According to MACE-MPA-0 (machine-learned potential), tetragonal Y2ScIn2 (P4/mbm) (remark: without LO-TO splitting) has a highest phonon wavenumber at q = 0 (without LO–TO splitting) of 167 cm-1.
At the EAM (force field) level, Pd2Ni3 (R-3m) shows a V/N of 12.8 Å^3/atom.
At the LAK level, neutral antisite As on the Al sublattice (As_Al) (site 2 of 2) in rhombohedral AlBAs2 (R3m) (72-atom cell, from the pure elements) (remark: doubtful: it includes the strain energy of another functional's geometry) shows an E_f of 2.49 eV.
At the HSE06 level, a neutral Au vacancy (site 3 of 3) in Ca2MgAu4Ga3 (P-4m2) (30-atom cell, from the pure elements) (remark: doubtful: it includes the strain energy of another functional's geometry) shows an E_f of 1.52 eV.
According to HISS, the (101) surface of tetragonal V8Sn (I4/mmm) (5.8 Å film) has a density of states within about 0.2 eV of the Fermi energy of 0.605 states/eV per atom.
At the GW (G0W0 from r²SCAN) level, monoclinic CdC2O4 (P21/c) shows a calculated widest band gap in the vicinity of the Fermi level of 6.076 eV and a calculated energy of the lowest unoccupied state relative to the highest occupied state of 6.076 eV.
According to HSE03, the (100) surface of tetragonal SrBe2PAs (I4mm) (3.7 Å film) (remark: doubtful: it includes the strain energy of another functional's geometry) has a surface energy σ of 0.57 J/m2.
At the SCAN+rVV10 level, neutral Li in an interstitial position (Li_i) in monoclinic RbScCr2O8 (C2/m) (36-atom cell, from the pure elements) (remark: doubtful: it includes the strain energy of another functional's geometry) shows an E_f of -2.53 eV.
At the r²SCAN+rVV10 level, a neutral Mn monovacancy (V_Mn) (site 1 of 2) in trigonal Sr3Mn2FeO9 (P3m1) (45-atom cell) shows a density of states within about 0.4 eV of the Fermi energy of 0.378 states/eV per atom, a spin polarization near EF of -44.84 %, a total magnetization of the cell of 6.983 μB and a highest spin magnetic moment among all atomic sites of 2.531 μB.
At the r2SCAN level, a neutral Hf monovacancy (V_Hf) (site 2 of 3) in trigonal ordered Hf2.5Zr0.5CN2 (P-3m1) (36-atom cell) shows a density of states within about 0.4 eV of the Fermi energy of 0.217 states/eV per atom.
According to PBEsol, the (010) surface of monoclinic CuAlSeTe (Cc) (16.3 Å film) has a calculated smallest direct gap of 1.102 eV.
At the rVV10 level, a neutral O vacancy in ZnO (Pbca) (32-atom cell, Zn-rich) (remark: doubtful: it includes the strain energy of another functional's geometry) shows an E_f of 0.34 eV.